Calculated properties

DFT-LDA run on SrTiO3 (perovskite, 4 f.u. cell, 1 Ba in place of Sr), (001) film clamped to the lattice of LaNiO3, space group Cmm2, pseudocubic axes a ≤ b (remark: not checked against measurements; for one orientation of the dopants; the cell is polar, so this may be a frozen ferroelectric's response; omits the quantum motion that keeps real SrTiO3 non-polar; includes local shifts around the defects) finished: ionic polarization from formal charges = 22.8 μC/cm²